## SnSiO₄ (I4₁md)
GGA-PBE results
a-axis length: 6.464 Å
lattice constant c: 5.944 Å
ρ: 5.636 g/cm3
⟨dNN⟩: 1.823 Å
average distance from Si to its 6 nearest neighbors: 1.860 Å

## InGa2AlAs4 (R3m)
GGA-PBE results
a-axis length: 4.140 Å
lattice constant c: 40.63 Å

## In4PAs3 (R3m), Se substituting for As (site 1 of 3), 1 in 12
r²SCAN results
a-axis length: 4.310 Å
lattice constant c: 41.97 Å
mean dopant–neighbour distance over the 4 closest atoms: 2.750 Å
volume change per atom: 1.284 %

## K₄AgAuSb₂ (C2/m)
GGA-PBE results
a-axis length: 8.174 Å
length of lattice vector b: 10.61 Å
lattice constant c: 6.459 Å
ρ: 4.178 g/cm3
⟨dNN⟩: 3.146 Å
average distance from Sb to its 2 nearest neighbors: 2.705 Å

## ThCoSi₃ (I4mm)
r²SCAN results
a-axis length: 4.159 Å
lattice constant c: 9.437 Å

## aluminum oxide (R3̄)
GGA-PBE results
a-axis length: 4.850 Å
lattice constant c: 13.56 Å
ρ: 3.677 g/cm3
⟨dNN⟩: 1.865 Å
shortest nearest-neighbor distance: 1.847 Å
experiment: Al2O3 (phase not stated): density = 3.96 g/cm³

## SiGe₅ (I4̄m2)
r²SCAN results
a-axis length: 3.986 Å
lattice constant c: 16.85 Å
ρ: 4.855 g/cm3
⟨dNN⟩: 2.431 Å
d_min (non-H atoms only): 2.414 Å

## In2GaAs3 (Cc)
GGA-PBEsol results
a-axis length: 7.277 Å
length of lattice vector b: 12.63 Å
lattice constant c: 7.265 Å
ρ: 5.522 g/cm3
⟨dNN⟩: 2.516 Å
conventional unit-cell parameter β: 109.3 °

## 4Hc-tantalum diselenide, Cl substitutional on Se (Cl(Se)) (site 2 of 4), 1 in 24
PBE+D3(BJ) results
a-axis length: 3.417 Å
lattice constant c: 25.00 Å
mean dopant–neighbour distance over the 3 closest atoms: 2.545 Å
volume change per atom: 0.271 %

## HfWN₂ (P6̄m2), C substitutional on N (C(N)), 1 in 18
r²SCAN results
a-axis length: 2.934 Å
lattice constant c: 5.889 Å
mean dopant–neighbour distance over the 6 closest atoms: 2.243 Å
volume change per atom: 0.174 %

## WO3 (Cmcm), Nb substituting for W, 25% Nb
GGA-PBEsol results
a-axis length: 5.471 Å
length of lattice vector b: 5.477 Å
lattice constant c: 7.585 Å
mean dopant–neighbour distance over the 6 closest atoms: 1.968 Å
volume change per atom: 1.684 %

## BePbAs2 (R3m)
GGA-PBEsol results
a-axis length: 4.000 Å
lattice constant c: 20.02 Å
ρ: 6.570 g/cm3
⟨dNN⟩: 2.395 Å
average nearest-neighbor distance for arsenic atoms: 2.306 Å